Calculated properties

Si2CGe (space group P3m1), Bi substituting for Ge, 1 in 9 by LAK -> density of states within about 0.4 eV of the Fermi level 0.191 states/eV per atom
hexagonal Nb2CN (space group P-6m2), Cl replacing C, substituted fraction x = 1/12 by DFT (PBE) -> density of states within about 0.4 eV of the Fermi level 0.454 states/eV per atom
Ir, neutral monovacancy, 27-site supercell by DFT (PBE) (remark: doubtful: the average over energy may be far from the value at the Fermi level itself, and can even change the other way) -> density of states within about 0.4 eV of the Fermi level 0.990 states/eV per atom
hexagonal ZrNb3B8 (space group P6/mmm) by r2SCAN meta-GGA -> density of states within about 0.4 eV of the Fermi level 0.297 states/eV per atom
orthorhombic RhIrO4 (space group Cmmm) by r2SCAN meta-GGA -> density of states within about 0.4 eV of the Fermi level 0.499 states/eV per atom
IrCuAl2 (space group P4/mmm), Zn substituting for Al, 25% Zn by DFT (PBE) -> density of states within about 0.4 eV of the Fermi level 0.293 states/eV per atom
hexagonal ZrTiNb (space group P-6m2) by LAK -> density of states within about 0.4 eV of the Fermi level 1.208 states/eV per atom
cubic CsHg2 (space group Fd-3m) by optB88-vdW (remark: doubtful) -> density of states within about 0.4 eV of the Fermi level 0.600 states/eV per atom
TaWSe4, neutral Se vacancy (next to 1 Ta and 2 W) in a sheet, 36-atom cell by DFT (PBE) -> density of states within about 0.4 eV of the Fermi level 0.467 states/eV per atom
tetragonal LaYCu2Sb4 (space group P4mm), neutral interstitial B, 32-site supercell by DFT (PBE) -> density of states within about 0.4 eV of the Fermi level 0.255 states/eV per atom
Hf4TaC5 (space group I4/m) by SCAN -> density of states within about 0.4 eV of the Fermi level 0.168 states/eV per atom
trigonal TiSnSe4 (space group P-3m1), neutral interstitial H, 24-site supercell by DFT-LDA -> density of states within about 0.4 eV of the Fermi level 0.288 states/eV per atom
rhombohedral TiZrCN (space group R3m) by DFT (PBEsol) -> density of states within about 0.4 eV of the Fermi level 0.293 states/eV per atom
trigonal ZrOsP (space group P31m), As replacing P (next to 6 Os and 3 Zr), substituted fraction x = 1/9 by DFT-LDA (remark: doubtful: the average over energy may be far from the value at the Fermi level itself, and can even change the other way) -> density of states within about 0.4 eV of the Fermi level 0.472 states/eV per atom
Be12Ta (space group C2/m), neutral Be vacancy (12-fold site), 26-atom cell by DFT (PBEsol) -> density of states within about 0.4 eV of the Fermi level 0.194 states/eV per atom
AuAg (space group R-3m), Cd substituting for Au, 6.25% Cd by DFT (PBE) -> density of states within about 0.4 eV of the Fermi level 0.282 states/eV per atom
hexagonal NbWS2Se2 (space group P-6m2), Ta replacing Nb, substituted fraction x = 1/4 by optB88-vdW (remark: doubtful) -> density of states within about 0.4 eV of the Fermi level 0.390 states/eV per atom
orthorhombic ScNbSe2Te2 (space group Pmn21) by rVV10 -> density of states within about 0.4 eV of the Fermi level 0.424 states/eV per atom
ε-Fe3N, C replacing N, substituted fraction x = 1/6 by DFT (PBE) -> density of states within about 0.4 eV of the Fermi level 0.851 states/eV per atom, spin polarisation near the Fermi level -40.68 %, net spin moment of the cell 36.99 μB, largest spin moment on one atom 2.101 μB
orthorhombic WPt2 (space group Immm) by DFT (PBE) -> density of states within about 0.4 eV of the Fermi level 0.518 states/eV per atom
trigonal RuCu2Al6 (space group P-3m1), neutral Al on the Ru site, 36-site supercell by DFT (PBEsol) -> density of states within about 0.4 eV of the Fermi level 0.343 states/eV per atom
cubic Mg3Pt2Al (space group Fd-3m) by r2SCAN meta-GGA -> density of states within about 0.4 eV of the Fermi level 0.354 states/eV per atom
rhombohedral Mn3SnN (space group R-3m) by DFT (PBE) -> density of states within about 0.4 eV of the Fermi level 0.689 states/eV per atom, largest spin moment on one atom 2.304 μB; vs experiment: Mn3SnN (T1 tetragonal (c/a > 1)): ordered moment = 3.5 μB (for Mn, Mn(III) site, approximate, preliminary data, neutron diffraction)
tetragonal KNi2Se2 (space group I4/mmm), neutral Ni on the Se site, 25-site supercell by r2SCAN meta-GGA (remark: doubtful: the cells may be in different spin or electronic states, so their differences needn't come from the stated change) -> density of states within about 0.4 eV of the Fermi level 0.730 states/eV per atom, spin polarisation near the Fermi level -15.43 %, net spin moment of the cell 9.476 μB, largest spin moment on one atom 0.917 μB